Simulation summary

At the DFT (PBEsol) level, the (001) surface of SnS (P212121) (8.3 Å film) shows a surface energy γ of 0.27 J/m2.

At the r2SCAN meta-GGA level, orthorhombic intermetallic BaZn2(110) (Imma, No. 74) (6.3 Å thick film) (remark: doubtful: it includes the strain energy of another functional's geometry) shows a surface energy γ of 0.65 J/m2.

According to r2SCAN meta-GGA, the (100) surface plane of orthorhombic strontium indium phosphide (SrInP) (Pnma, No. 62) (11.1 Å thick film) has a surface energy γ of 0.83 J/m2.

According to r2SCAN meta-GGA, tetragonal intermetallic Pd2CuAl(100) (I4/mmm, No. 139) (10.0 Å thick film) has a surface energy γ of 1.72 J/m2.

According to HISS, the (10-10) surface of CoPdSb2 (P-3m1) (17.1 Å film) (remark: doubtful: it includes the strain energy of another functional's geometry) has a surface energy γ of 0.98 J/m2.

According to PET-MAD-S 1.6 (machine-learned potential), orthorhombic ZrAsS(100) (Immm, No. 71) (3.6 Å thick film) has a surface energy γ of 1.01 J/m2.

At the DFT (PBEsol) level, orthorhombic BaHOCl(010) (Pnma, No. 62) (4.8 Å thick film) shows a surface energy γ of 0.20 J/m2.

At the HSE12s+SOC level, the (001) surface plane of orthorhombic tantalum copper germanide (TaCuGe) (Pnma, No. 62) (7.4 Å thick film) (remark: doubtful: it includes the strain energy of another functional's geometry) shows a surface energy γ of 2.16 J/m2.

According to r2SCAN+rVV10, orthorhombic intermetallic Co2Pt6Ni(010) (Fmmm, No. 69) (22.5 Å thick film) (remark: doubtful: it includes the strain energy of another functional's geometry) has a surface energy γ of 2.11 J/m2.

According to DFT (PBEsol), orthorhombic intermetallic Fe7Co(110) (Fmmm, No. 69) (9.9 Å thick film) (remark: doubtful) has a surface energy γ of 3.03 J/m2.

According to EAM (force field), tetragonal intermetallic TiTa4Mo5(101) (P4/mmm, No. 123) (9.4 Å thick film) has a surface energy γ of 2.44 J/m2.

At the MACE-MPA-0 (machine-learned potential) level, rhombohedral Cr2Ti2CN3(11-20) (R-3m, No. 166) (4.4 Å thick film) shows a surface energy γ of 2.49 J/m2.

At the DFT (PBEsol) level, orthorhombic intermetallic Mg3Ag3Zn2(100) (Immm, No. 71) (8.3 Å thick film) shows a surface energy γ of 1.11 J/m2.

According to HSE06 hybrid DFT, the (100) surface of Mg2AgAlS4 (I-42m) (11.3 Å film) has a surface energy γ of 0.86 J/m2.

According to r2SCAN meta-GGA, tetragonal intermetallic Hf4CuZn3(110) (P4/mmm, No. 123) (11.4 Å thick film) has a surface energy γ of 1.91 J/m2.

According to HSE12+SOC, the (100) surface of BaSO4 (Pnma) (4.4 Å film) (remark: doubtful: it includes the strain energy of another functional's geometry) has a surface energy γ of 0.37 J/m2.